First-principles data

Q: What does DFT-r2SCAN give for B$_2$CuO$_6$Sr$_2$ (space group No. 12)?
A: The average vibrational frequency of the strontium atoms is 137 1/cm, the average vibrational frequency of the copper atoms is 218 1/cm, the average vibrational frequency of the boron atoms is 892 1/cm and the average vibrational frequency of the oxygen atoms is 470 1/cm.

Q: What does r²SCAN+U give for CoLa$_2$MnO$_6$ (space group No. 14)?
A: The one-dimensional rms displacement of La atoms at 0 K is 0.033 Å, the one-dimensional rms displacement of Co atoms at 0 K is 0.037 Å, the one-dimensional rms displacement of Mn atoms at 0 K is 0.034 Å and the one-dimensional rms displacement of O atoms at 0 K is 0.058 Å.